RPBE on r²SCAN+rVV10 geometries predicts that a shorted capacitor of polar (Pca21) Hf0.5Zr0.5O2 (001) between W(110) electrodes (8 cation planes thick, ordered alloy, at +2% biaxial strain, bcc W strained to fit the film, abrupt single-domain model, polarization counted from cubic fluorite) (remark: the same calculation in r2SCAN+rVV10 missed its lab check; includes any change in the interface's bonding) has an n-type SBH difference between polarization states (away from minus toward the electrode) of -0.61 eV. LDA + Landauer transport predicts that manganese at the symmetric [1-10] tilt boundary Σ3 (112) of fcc copper (substituting for Cu, 1.6 solute atoms per nm²) (remark: the same calculation in r2SCAN missed its lab check on pure metals' clean boundaries; the functionals differ widely on the added resistance; what a magnetic solute adds depends strongly on the functional; may not be converged) has an additional specific resistance due to the solute of 0.080 fΩ m², a resistance–area product (RA) of 0.181 fΩ m², a mean electron reflectivity of 17.0 % and a specific Landauer conductance (per unit area) of 0.9361 ×10¹⁵ S/m².